Computed values

With r2SCAN+rVV10, we obtain for AlCrGeSe5 (Pnma, orthorhombic) (remark: the magnetic order is undecided) a largest atomic magnetic moment of 2.91 μ_B, a net magnetization of 0.17 T and an energy change from FM to the most stable non-FM ordering of 0.0 meV per magnetic atom.

With r2SCAN+U, we obtain for Cs16Ni7MnF48 (Fm-3m, cubic) (remark: the magnetic order is undecided) a largest atomic magnetic moment of 2.50 μ_B, a net magnetization of 0.02 T and an energy change from FM to the most stable non-FM ordering of 0.0 meV per magnetic atom.

With r2SCAN+U, we obtain for CaLaFeO4 (P4/nmm) a largest atomic magnetic moment of 3.80 μ_B, a net magnetization of 0.00 T and an energy change from FM to the most stable non-FM ordering of -235 meV per magnetic atom.

With r2SCAN+U, we obtain for nickel orthotitanate (Fd-3m, cubic) a largest atomic magnetic moment of 1.69 μ_B and an energy change from FM to the most stable non-FM ordering of 1 meV per magnetic atom.

Calculations on FeVF4 (Cmmm, orthorhombic) with r2SCAN+U yield a largest atomic magnetic moment of 3.46 μ_B, a net magnetization of 0.16 T and an energy change from FM to the most stable non-FM ordering of -19.5 meV per magnetic atom.

With r2SCAN meta-GGA, we obtain for MgMn3GeSe2 (P4/nmm) a largest atomic magnetic moment of 4.08 μ_B, a net magnetization of 0.00 T and an energy change from FM to the most stable non-FM ordering of -311 meV per magnetic atom.

Calculations on MnNi4Be2Ga (P4/nmm, tetragonal) with r2SCAN meta-GGA (remark: the magnetic order is undecided) yield a largest atomic magnetic moment of 3.58 μ_B, a net magnetization of 0.00 T, an absolute DOS spin polarization at E_F of 0.00 % and an energy change from FM to the most stable non-FM ordering of -3 meV per magnetic atom.

Calculations on SrCeMnCrO6 (Pc, monoclinic) with r2SCAN+U yield a largest atomic magnetic moment of 3.29 μ_B, a net magnetization of 0.00 T and an energy change from FM to the most stable non-FM ordering of -12.6 meV per magnetic atom.

Calculations on FeAlTeO6 (P-421m) with r2SCAN meta-GGA yield a largest atomic magnetic moment of 3.89 μ_B, a net magnetization of 0.00 T and an energy change from FM to the most stable non-FM ordering of -101 meV per magnetic atom.

With r2SCAN meta-GGA, we obtain for Na2OsF7 (C2/m, monoclinic) a largest atomic magnetic moment of 1.40 μ_B, a net magnetization of 0.00 T and an energy change from FM to the most stable non-FM ordering of -1 meV per magnetic atom.

With r2SCAN+rVV10, we obtain for CoRuWTe6 (P6_3mc, hexagonal) (remark: the magnetic order is undecided) a largest atomic magnetic moment of 0.47 μ_B, a net magnetization of 0.03 T, an absolute DOS spin polarization at E_F of 21 % and an energy change from FM to the most stable non-FM ordering of 0.0 meV per magnetic atom.

Calculations on FeInO3 (R32, rhombohedral) with r2SCAN meta-GGA yield a largest atomic magnetic moment of 3.85 μ_B, a net magnetization of 0.00 T and an energy change from FM to the most stable non-FM ordering of -143 meV per magnetic atom.

With r2SCAN meta-GGA, we obtain for TbMoFe11 (Imm2, orthorhombic) (remark: 4f moments left out) a largest atomic magnetic moment of 2.95 μ_B, a net magnetization of 1.74 T, an absolute DOS spin polarization at E_F of 4 % and an energy change from FM to the most stable non-FM ordering of 63 meV per magnetic atom.

Calculations on TmCrGe (Pnma, orthorhombic) with r2SCAN meta-GGA (remark: 4f moments left out) yield a largest atomic magnetic moment of 3.47 μ_B, a net magnetization of 0.00 T, an absolute DOS spin polarization at E_F of 0.00 % and an energy change from FM to the most stable non-FM ordering of -372 meV per magnetic atom.

Calculations on Ti11CrGa6 (P-31m) with r2SCAN meta-GGA (remark: the magnetic order is undecided) yield a largest atomic magnetic moment of 1.74 μ_B, a net magnetization of 0.10 T, an absolute DOS spin polarization at E_F of 2 % and an energy change from FM to the most stable non-FM ordering of -3 meV per magnetic atom.

With r2SCAN meta-GGA, we obtain for Ta2VN4 (I-4m2, tetragonal) (remark: the magnetic order is undecided) a largest atomic magnetic moment of 1.13 μ_B, a net magnetization of 0.21 T, an absolute DOS spin polarization at E_F of 45 % and an energy change from FM to the most stable non-FM ordering of 3.5 meV per magnetic atom.

Calculations on Ni2InAlO5 (C2/m, monoclinic) with r2SCAN+U (remark: the magnetic order is undecided) yield a largest atomic magnetic moment of 1.71 μ_B and an energy change from FM to the most stable non-FM ordering of -51 meV per magnetic atom.

Calculations on BaMn2N2 (I4/mmm, tetragonal) with r2SCAN meta-GGA yield a largest atomic magnetic moment of 3.28 μ_B, a net magnetization of 0.00 T and an energy change from FM to the most stable non-FM ordering of -670 meV per magnetic atom.

Calculations on HfNbFe4Sn2 (P4/mmm) with r2SCAN meta-GGA yield a largest atomic magnetic moment of 2.12 μ_B, a net magnetization of 0.00 T, an absolute DOS spin polarization at E_F of 0.00 % and an energy change from FM to the most stable non-FM ordering of -145 meV per magnetic atom.

With r2SCAN meta-GGA, we obtain for ZrTiVMn3 (R3m, rhombohedral) a largest atomic magnetic moment of 2.93 μ_B, a net magnetization of 0.47 T and an absolute DOS spin polarization at E_F of 28 %.

Calculations on La2V2Ge3 (Cmcm, orthorhombic) with r2SCAN meta-GGA yield a largest atomic magnetic moment of 2.25 μ_B, a net magnetization of 0.00 T, an absolute DOS spin polarization at E_F of 0.00 % and an energy change from FM to the most stable non-FM ordering of -131 meV per magnetic atom.

With r2SCAN+U, we obtain for Y8Cu4MnFe3O20 (Pm) a largest atomic magnetic moment of 3.87 μ_B, a net magnetization of 0.00 T and an energy change from FM to the most stable non-FM ordering of -123 meV per magnetic atom.

Calculations on SrTi3Au5 (Cmcm) with r2SCAN meta-GGA yield a largest atomic magnetic moment of 0.94 μ_B, a net magnetization of 0.00 T, an absolute DOS spin polarization at E_F of 0.00 % and an energy change from FM to the most stable non-FM ordering of -7 meV per magnetic atom.

With DFT (PBEsol), we obtain for NiPd6Sn (Fm-3m, cubic) a largest atomic magnetic moment of 0.68 μ_B, a net magnetization of 0.11 T, an absolute DOS spin polarization at E_F of 33 % and an energy change from FM to the most stable non-FM ordering of 15 meV per magnetic atom.